- Cu3CaSiGe3O12 (R-3): r2SCAN net spin moment 0.15 μ_B/atom
- TaTiSr2O6 (Fm-3m), neutral interstitial N (N(i)), 30-atom cell, from the pure elements: LDA (remark: doubtful: it includes the strain energy of another functional's geometry) formation enthalpy 6.28 eV
- InAu3Sb2 (I4/mmm), (100) face, 7.9 Å film: r2SCAN E_surf 0.69 J/m^2
- SnNiZr10Sb4 (C2), neutral antisite Sn on the Zr sublattice (Sn(Zr)) (6-fold site), 32-atom cell, from the pure elements: r2SCAN formation enthalpy 1.67 eV